| Compound | Space group | System | Theory | Shortest I-Rh distance [Å] | Shortest I-Si distance [Å] | Distance of I from the nearest ideal Si site (a vacated one) [Å] |
|---|---|---|---|---|---|---|
| rhodium silicide | Pnma | I in an interstitial position, minimum-energy configuration, I_Si plus kicked-out Si, I coordination 6 Rh + 4 Si, off-lattice host Si | r²SCAN | 2.55 | 2.88 | 0.10 |